Calculated properties

Compound; System; Method; Remark; Result
otherwise chlorine-terminated Si(001)-2×1 surface; reaction CH3* + H* → CH4(g) (recombinative desorption) at the two atoms of one dimer (Si-CH3 and Si-H), simulation cell of area 2.36 nm²; transition-state theory on HSE06-D3(BJ)//r²SCAN+rVV10 with a ωB97M-V cluster correction; "r2SCAN+rVV10 missed its lab check on barriers; the reference surface relaxed to a lower form"; "log₁₀[k(400 °C)/s⁻¹] for the barrier-crossing step -8.7; log₁₀[k(600 °C)/s⁻¹] for the barrier-crossing step -3.5; log₁₀[k(800 °C)/s⁻¹] for the barrier-crossing step -0.2; log₁₀[k(1000 °C)/s⁻¹] for the barrier-crossing step 2.0"
hydroxylated α-cristobalite SiO2(101) with 4.9 single silanols per nm²; "reaction O-Hf(NEtMe)2(OH)* + H2O → O-Hf(NEtMe)(OH)2* + HNEtMe (co-reactant's ligand exchange; following O-H* + Hf(NEtMe)4 → O-Hf(NEtMe)3* + HNEtMe and then O-Hf(NEtMe)3* + H2O → O-Hf(NEtMe)2(OH)* + HNEtMe; the grafted Hf is bonded to one O and one OH of the surface), surface supercell of 1.63 nm²"; transition-state theory on HSE06-D3(BJ)//r²SCAN+rVV10; "r2SCAN+rVV10 missed its lab check on barriers; a lower path may exist"; "log10 k_ads→TS (k in s⁻¹) at 300 °C 7.4; log10 k_ads→TS (k in s⁻¹) at 400 °C 8.1"